crystal & case & functional & remark & solution energy E$_{sol}$ (gas-phase reference, negative = bound) [eV] \\
\hline
amorphous SiO2 & one triplet O2 molecule, at one cell's lowest site, centred 2.94 Å from the nearest atom of the undisturbed glass, closest contact O to O 2.97 Å & PBE0-D3(BJ) on r2SCAN+rVV10 geometries & not checked against measurements; a learned potential made the glass; the search can miss sites where the gas takes an electron or reacts & -0.18 \\